First-principles data

Bi2STeBr2 (P3m1) by DFT-LDA => lowest optical phonon at the zone centre (negative if imaginary) 22.67 cm⁻¹
SnAu3Ag (Cm, monoclinic) by r2SCAN+rVV10 => density of states within about 0.4 eV of the Fermi level 0.291 states/eV per atom